Simulation summary

Cr$_{3}$BO$_{6}$ (Pnma, no. 62) | r2SCAN+U | mean phonon frequency (Cr) 323 cm-1 | mean phonon frequency (B) 800 cm-1 | mean phonon frequency (O) 534 cm-1
Nb$_{4}$CaO$_{8}$ (Cm, no. 8) | DFT (r2SCAN) | nearest neighbours (Nb–O) 1.95 Å | nearest neighbours (Ca–O) 2.26 Å